| Crystal | Symmetry | Case | Method | Ionization energy [eV] |
|---|---|---|---|---|
| Hg2ZnTe3 | - | (010) film, about 13 Å thick ({110} on the underlying cubic axes) | GGA-PBEsol | 4.8 |
| Ge2CO2 | I-4m2 | sheet, 3 layers | PBE+D3(BJ) | 7.5 |